orthorhombic Ag2SO4(011)/cubic SiGe(110) interface by r²SCAN+rVV10 => work of separation 1.51 J/m², shortest distance across 1.77 Å, interface dipole -1.22 eV
cubic TiRu(100)/orthorhombic CaSO4(010) interface by r²SCAN+rVV10 (remark: this method failed a lab check: work of separation) => work of separation 0.75 J/m²
Pnma TiSi(001) on Cmcm Zr3AlN(010) by r²SCAN+rVV10 => work of separation 3.13 J/m², shortest distance across 2.57 Å, contact potential 0.05 eV
Mo(110) on LaScO3(001) (orthorhombic perovskite structure) by r²SCAN+rVV10 (remark: this method failed a lab check: a work of adhesion's change between two substrates) => work of separation 1.96 J/m², work of adhesion (at most twice the metal's surface energy) 1.96 J/m², contact angle 115 degrees